DFT results

According to hybrid DFT (HSE06), interstitial hydrogen near the interface between Al2O3 and Si(001) (1.5 Å into the amorphous Al2O3 from interface 2, the lower (001) face of Si against Al2O3, bonded to 1 O at charge +1, bonded to 1 Si at charge -1) (remark: one site in one model; shallow levels aren't counted; its depth differs with its charge) has a stable charge with the Fermi level at the VBM of Si of 1 e and a stable charge with the Fermi level at the CBM of Si of -1 e. At the DD-PBE0 on r2SCAN geometries level, K interstitial in a-La2Si2O7 (charge +1, Fermi level at mid-gap, mean over cells' lowest sites) (remark: not checked against measurements; a learned potential made the glass) shows a solution energy (against a free K atom) of -2.45 eV. According to r2SCAN ΔSCF, a Zn atom (with a share of the trapped electrons; neighbours O at 1.99, 2.02 and 2.03 Å; nearest metal In at 2.55 Å; 5.51 Å from the defect) at interstitial H (charge -1; as a hydroxyl; nearest metals Zn at 2.5 Å, Ga at 2.6 Å, Ga at 2.6 Å, Zn at 2.7 Å and In at 3.0 Å) in InGaZnO4 with an amorphous structure (remark: not checked against measurements; a learned potential made the glass; it may ionize in a larger cell; metals trap two of the electrons, and in HSE06 such forms are almost never as stable as charge +1; includes a lasting rearrangement of the glass; without the cell's charged background, about 0.2 eV higher per unit of positive charge) has a core-level Zn 2p binding-energy shift (relative to its element's mean in the defect-free film) of -0.05 eV. According to DFT-PBEsol, wurtzite AlN with 25% Sr and 25% Ti on the cation sublattice (stress-free, one quasi-random Al24Sr12Ti12N48 cell) (remark: the same calculation in r2SCAN+rVV10 missed its lab check) has an electromechanical coupling kt² of 10.2 %. According to DFT (r2SCAN), SrAu3In3 in Pmmn (r2SCAN structure, axes a < b < c) has a ballistic conductance per area (across the (111) plane) of 0.447 ×10¹⁵ S/m². According to DFT (r2SCAN), L12 Al3Lu(111) with a flat, clean surface (120 Å² surface cell) has a relaxation of the top interlayer spacing (negative if it contracts) of 2.1 %. According to r2SCAN+rVV10, an O atom (bonded to Mo, and to Hf of the surface) of intact adsorbed MoO2Cl2 on monoclinic HfO2(-111) fluorinated to 18.3 F atoms/nm² (coverage 0.76 per nm²) (remark: the surface is metastable, as it has a lower form; a bond of the surface opens) has a bond length O-Mo of 1.75 Å, a bond length O-Hf (to the surface) of 2.18 Å and a height above the adsorbate-free surface's top heavy atom of 0.0 Å. According to DFT-PBEsol, randomly distributed substitutional Y on Al sites in YAl2 in Fd-3m (5.9 per 100 lattice sites, or 9% of the Al sites) has a density of 4.07 g/cm³ and a volume change from the perfect crystal with as many sites (uncertain by 0.5 points or more) of 5.3 %. According to HSE06 + Boltzmann transport with a constant mean free path, Ru2CsAs2 in I4/mmm (r2SCAN structure) (remark: not checked against measurements) has a transverse orbital magnetoresistance Δρ/ρ (averaged over three axes, with field times mean free path at 100 T nm) of 1.4 %, a transverse orbital magnetoresistance Δρ/ρ (averaged over three axes, with field times mean free path at 1000 T nm) of 27 %, a longitudinal orbital magnetoresistance Δρ/ρ (averaged over three axes, with field times mean free path at 100 T nm) of 0.15 % and a longitudinal orbital magnetoresistance Δρ/ρ (averaged over three axes, with field times mean free path at 1000 T nm) of 2.2 %. At the r2SCAN-D4//ωB97X-D3(BJ) level, the gas-phase dissociative ionization e⁻ + GaMeF → GaF + CH3⁺ + 2 e⁻ (remark: not checked against measurements) shows a thermochemical threshold energy at 0 K of 10.90 eV. At the PBEsol ΔSCF on r2SCAN+rVV10 geometries level, a surface O atom (bonded to H and Si, and to B of the adsorbate; donating an H bond to O; 0.1 Å below the adsorbate-free surface's top heavy atom) beside intact adsorbed BF3 on (2×1)-reconstructed Si(100) surface with one Si–OH and one Si–H per dimer, all Si–OH on the same side of the row (coverage 0.85 per nm²) (remark: its lab check passed, but had no case like this) shows a core-level O 1s binding energy (from the vacuum level of the adsorbate-free surface, calibrated to one measured line) of 538.14 eV. At the hybrid DFT (HSE06) level, an O vacancy with added H near the interface of amorphous Al2O3 on amorphous In3GaZn2O8 (5.2 Å into the amorphous Al2O3 from interface 1) (remark: one site in one model; the passivant doesn't stay bonded at the defect) shows a net spin moment (charge state +3) of 0.00 μB, a length of the H atom's shortest bond, to O (charge state +3) of 0.969 Å and an intrinsic atomic orbital (IAO) charge of the H atom (charge state +3) of 0.40 e. At the PBEsol (partly with r2SCAN force constants) + T-matrix and Boltzmann transport level, Na on Al's site in alpha-Al2O3 in R-3c (charge -2, no free-carrier scattering, 1e20 defects/cm³) (remark: the same calculation in r2SCAN missed its lab check on dopants that give free carriers; the defect's scattering is probably a little low) shows a mean phonon-defect scattering rate (2 THz) of 0.42 ns⁻¹, a mean phonon-defect scattering rate (3 THz) of 2.2 ns⁻¹, a mean phonon-defect scattering rate (4 THz) of 7.7 ns⁻¹, a mean phonon-defect scattering rate (6 THz) of 78 ns⁻¹, a mean phonon-defect scattering rate (8 THz) of 110 ns⁻¹ and a mean phonon-defect scattering rate (12 THz) of 150 ns⁻¹. At the r2SCAN+rVV10 level, tetragonal (P42/nmc) HfO2 with Sc on 6.25% of the cation sites and compensating vacancies on 1.56% of the O sites (clamped to the polar phase's (111) plane at +1% biaxial strain, in its own lowest orientation, one quasi-random Hf30Sc2O63 cell) (remark: the tetragonal cell is distorted, and is tetragonal only on average) shows a mean Bader charge of Sc of 2.11 e, a mean Bader charge of Hf of 2.73 e and a mean Bader charge of O of -1.37 e. At the rev-vdW-DF2 level, H adatom on a bare Cu(100) slab (coverage 0.99 per nm²) (remark: the same calculation in r2SCAN+rVV10 missed its lab check) shows an adsorption energy (negative if bound) of -2.56 eV and an adsorption energy (against half a free H2 molecule) of -0.13 eV. At the PBEsol ΔSCF on r2SCAN+rVV10 geometries level, a surface O atom (bonded to 2 Zr, and to Si of the adsorbate; 0.1 Å above the adsorbate-free surface's top heavy atom) beside reacted SiF4 (split into F3Si (on O and Zr) and F (on Zr)) on bare monoclinic ZrO2(-111) (coverage 0.75 per nm²) (remark: its lab check passed, but had no case like this; other products may be lower) shows a core-level O 1s binding energy (from the vacuum level of the adsorbate-free surface, calibrated to one measured line) of 537.07 eV and a core-level O 1s binding-energy shift (relative to the substrate's own line) of 1.74 eV. According to DFT-PBEsol, randomly distributed substitutional Ru on Ta sites in TaC in Fm-3m (2.9 per 100 lattice sites, or 6% of the Ta sites) has a density of states at the Fermi level of 0.30 states/(eV atom). At the RPBE//r2SCAN+rVV10 level, HfI4 adsorbed on bare C54-phase TiSi2(001) (1.57 nm² cell) (remark: not checked against measurements; the slab has a lower form) shows a molecular adsorption energy (negative if bound) of -2.61 eV. According to ωB97M-V/SMD//B3LYP-D4 with 12 explicit outer waters, the aqueous ligand exchange [Sc(H2O)7]³⁺ + SO4²⁻ → [Sc(SO4)(H2O)5]⁺ + 2 H2O (ligand, in any protonation state: sulfate) (remark: this method missed its lab check; the method's mean absolute error on like measurements is 1.8 log units) has a log10 of the binding constant at 25 °C of 6.6 and a standard Gibbs energy of reaction at 25 °C of -37.6 kJ/mol. According to HSE06 ΔSCF, a Si atom (bonded to 4 N at 1.67 to 1.86 Å; 1.7 Å from the defect's centre; 1.5 Å into the amorphous Si3N4 from the interface) at an N dangling bond (backed by two Si) (charge 0; spin moment 1 μB; 0.8 Å into the amorphous Si3N4 from the interface) in a stack of Si3N4 on Si(111) (remark: atoms' shifts narrowly missed their lab check; one small model of the interface; the mean of any spin-split line; not converged with the cell's size; includes a move of the unpaired electrons, which photoemission may not show; the frozen core made Si's shifts 12% too large in test molecules; includes this model's interface dipole) has a core-level Si 2p binding-energy shift (relative to the mean line inside the Si without the defect) of 2.03 eV. At the LAK on r2SCAN geometries level, the O atom (of those within 4 Å) whose 1s level changes most at an O vacancy holding one H (charge -1; with two electrons trapped on metals) in amorphous indium-zinc oxide (1:2 In:Zn) (remark: such values missed their lab check; a learned potential made the glass; most sites may ionize in a larger cell; most sites are probably less stable than at charge +1) shows a size of the quadrupole coupling C_Q of ¹⁷O (mean over 4 sites) of 2.86 MHz, a size of the quadrupole coupling C_Q of ¹⁷O (lowest of 4 sites) of 1.38 MHz, a size of the quadrupole coupling C_Q of ¹⁷O (highest of 4 sites) of 4.64 MHz and a scatter (1σ) of the size of the quadrupole coupling C_Q of ¹⁷O (over 4 sites) of 1.36 MHz. At the RPBE//rev-vdW-DF2 level, atomic Co adsorbed on Co/Si-terminated CoSi(100) precovered with 12.8 Si per nm² (1.56 nm² cell) (remark: the same calculation in rev-vdW-DF2 missed its lab check on clean surfaces; the surface itself rearranges; the layer rearranges into a higher form than its reference, and a lower one may exist) shows a formation energy (against Co(s)) of -0.32 eV. At the DD-PBE0 on r2SCAN+rVV10 geometries level, rutile TiO2 with 1 Ga for Ti and 1 Ta for Ti in 16 formula units (lowest arrangement found, stress-free, space group Fmmm) (remark: not checked against measurements) shows a calculated band gap of 3.10 eV. At the DFT (r2SCAN) level, interstitial Cl diffusion in monoclinic Ga2O3 (path: the lowest for long-range travel along one line, charge +1) (remark: a rival form or path lies close; not checked against measurements) shows a migration barrier at a hydrostatic volume change of -1.5% of 0.243 eV, a migration barrier at a hydrostatic volume change of +1.5% of 0.312 eV, a migration barrier at +2% biaxial strain in the (001) plane of 0.289 eV, a migration barrier at -1% strain under uniaxial stress along [100] of 0.348 eV and a migration barrier at +1% strain under uniaxial stress along [100] of 0.210 eV. According to HSE06 ΔSCF on r2SCAN+rVV10 geometries, a C atom (in C4H10AlO; bonded to 3 H and Al) of reacted AlMe2(OiPr) (split into C4H10AlO (on O) and CH3 (on Si)) on amorphous SiO2 with 4.1 OH groups/nm² (coverage 0.69 per nm²) (remark: not checked against measurements; one small patch, and a learned potential made the glass; the surface is metastable, as it has a lower form; other products may be lower) has a core-level C 1s binding-energy shift (relative to C bonded to 3 H and Al in gaseous AlMe2(OiPr)) of 0.03 eV. According to harmonic transition-state theory on RPBE//rev-vdW-DF2, the dissociation of adsorbed CCHCHCHCHC into adsorbed CCHCHCCHC and H on Rh(111) has a log10 of the forward rate constant in s⁻¹ (200 °C) of 6.7, a log10 of the forward rate constant in s⁻¹ (300 °C) of 8.0, a log10 of the forward rate constant in s⁻¹ (400 °C) of 8.9 and a log10 of the backward rate constant in s⁻¹ (300 °C, per site at unit coverages) of 9.0. At the ωB97M(2)//PBE0-D3(BJ) level, the gas-phase reaction ReO3Me → ReO3 + Me shows a bond dissociation enthalpy at 298 K of 341.1 kJ/mol. At the transition-state theory on ωB97M-V//r2SCAN+rVV10 level, the reaction SiH2(g) + H* → SiH3* (insertion in a surface bond) at a surface Si atom on H-covered (11-20) surface of 4H-SiC (1.07 nm² cell) (remark: not checked against measurements; a structure isn't fully relaxed) shows a log10 of the rate of crossing the barrier in s⁻¹ (from the gas at 1 Torr, per free site, 1100 °C) of 4.7, a log10 of the rate of crossing the barrier in s⁻¹ (from the gas at 1 Torr, per free site, 1350 °C) of 4.4 and a log10 of the rate of crossing the barrier in s⁻¹ (from the gas at 1 Torr, per free site, 1600 °C) of 4.3. According to ωB97M(2)//PBE0-D3(BJ), the gas-phase reaction Pt(MeCp)2 → Pt(MeCp) + MeCp (remark: not checked against measurements) has a bond dissociation enthalpy at 298 K of 363.1 kJ/mol. According to ωB97M-V//ωB97X-D3(BJ), the gas-phase dissociative electron attachment e⁻ + SbEtCl2 → SbCl2 + C2H5⁻ (remark: not checked against measurements) has a thermochemical threshold energy at 0 K of 2.64 eV. At the harmonic transition-state theory on RPBE//rev-vdW-DF2 level, the splitting of an adsorbed H2 molecule into 2 H adatoms on Ru(10-11) (remark: it probably has a faster way to split) shows a log10 of the forward rate constant in s⁻¹ (200 °C) of 13.0, a log10 of the forward rate constant in s⁻¹ (300 °C) of 13.0, a log10 of the forward rate constant in s⁻¹ (400 °C) of 13.0, a log10 of the backward rate constant in s⁻¹ (300 °C, per site at unit coverages) of 7.2 and a log10 of the reaction probability per collision from the gas (300 °C) of 0.0. According to r2SCAN + a Boltzmann size-effect model, A15 Mo3Si in Pm-3n ((111) top surface, current along [10-1], single crystal with fully diffuse surfaces) (remark: not checked against measurements; its bulk resistivity comes from a calculation that missed its lab check) has a square-wire resistivity at 295 K (5 nm wide) of 30.8 μΩ cm, a square-wire resistivity at 295 K (10 nm wide) of 21.7 μΩ cm and a square-wire resistivity at 295 K (20 nm wide) of 17.2 μΩ cm.